ZrHfN2 (P-6m2, hexagonal) / r2SCAN+SOC / E_f -1.9 eV/atom
Ga2Zn2SrBa2(11-20) slab (R-3m, rhombohedral), 4.5 Å thick / HISS (remark: doubtful: it includes the strain energy of another functional's geometry) / surface energy γ 0.5 J/m²